Simulation summary

We ran BEEF-vdW on the Cs2HgClBr3(100) surface [No. 71] (5.4 Å thick layer) and found that its calculated bandgap energy is 1.89 eV.